LaPdPt4 (space group F-43m); r2SCAN; unscreened Drude plasma energy: 3.88 eV; energy of the lowest-lying plasmon: 9.99 eV; solar absorptance αs (opaque): 37 %; daylight transmittance of a 10 nm film: 16 %; mean imaginary part of the interband dielectric function from 800 to 2500 nm: 46
SrSn3Te4 (space group Cmmm, No. 65); r²SCAN+rVV10; Te 5p-band center vs. VBM (occupied states): -2.76 eV
Li2MnSiS4 (space group Pna21, No. 33); r²SCAN shifted to the HSE06 gap; direct-transition absorption onset at α = 1 × 10⁴ cm⁻¹: 4.14 eV; calculated onset–gap separation (E_onset − E_gap): 0.31 eV; direct-transition absorption onset at α = 10 × 10⁴ cm⁻¹: 4.58 eV; 589 nm absorption coefficient due to k-conserving transitions: 0.00 per μm; limiting efficiency of a 0.5-micrometre-thick solar cell based on the direct absorption spectrum: 0.0 %
Ba2SrCaSb2O (space group Immm, No. 71); r²SCAN+rVV10; main component Vzz of the EFG tensor at Sb: -4.16 ×10²¹ V/m²; η of the EFG at Sb: 0.55; magnitude of e²qQ/h at the Sb site: 54.6 MHz; highest pure quadrupole resonance frequency of antimony: 15.6 MHz; main component Vzz of the EFG tensor at O: -2.50 ×10²¹ V/m²; η of the EFG at O: 0.23